r²SCAN0 gives tetragonal LaBiO4 (I41/a) a calculated band gap E_g of 3.9 eV. DSH predicts that In7AlP7As (Pm) has a calculated largest eigenvalue gap in the neighborhood of the Fermi level of 1.496 eV and a calculated E_LUMO − E_HOMO of 1.496 eV. DFT (LDA) gives a neutral As interstitial in monoclinic Ba4As2ClI (P2/m) (relative to the pure elements, supercell of 32 atoms) (remark: doubtful: it includes the strain energy of another functional's geometry) a formation energy of 0.7 eV. DFT (LDA) predicts that Cu at the Ag position in orthorhombic CaAg2In5 (Immm) (1 in every 6 substituted) has a D(E) averaged from about 0.4 eV below to about 0.4 eV above E_F of 0.323 states/eV per atom. DFT-PBEsol predicts that tetragonal AuGaSe2 (I-42m) has a calculated smallest valence-to-conduction band gap at the same k-point of 1.345 eV. hybrid DFT (HSE06) gives tetragonal Y5PtAu4 (P4/mmm) (remark: doubtful: it includes the strain energy of another functional's geometry) a formation enthalpy of -1.0 eV/atom. BEEF-vdW predicts that Au substituting for Pt (12-fold site) in Ti5Pt3 (P-4m2) (1 in 12) has a D(E) averaged from about 0.4 eV below to about 0.4 eV above E_F of 0.969 states/eV per atom. DFT (r2SCAN) predicts that Cl at the O position in rhombohedral HfZr3O (R-3m) (1 in every 7 substituted) (remark: doubtful) has a substitutional energy of 4.4 eV. r²SCAN+D3(BJ) gives Sb substituting for Se in KBiSeTe (R3m) (1 in 7) a net spin magnetic moment per cell of 0.902 μB and a maximum local spin moment of 0.282 μB. hybrid DFT (HSE06) predicts that a (110)-oriented surface of tetragonal MgHfZrZn (P4mm) (slab thickness = 6.5 Å) has an E_vac − E_F of 3.6 eV. DFT-PBEsol gives a (100)-oriented surface of monoclinic Ni3Cu4 (C2/m) (slab thickness = 4.1 Å) a calculated band gap E_g of 0.0 eV. Hartree-Fock predicts that Sb at the Si position in rhombohedral Zr2Ge3SiN8 (R3m) (1 in every 4 substituted) (remark: doubtful) has a calculated largest eigenvalue gap in the neighborhood of the Fermi level of 7.410 eV.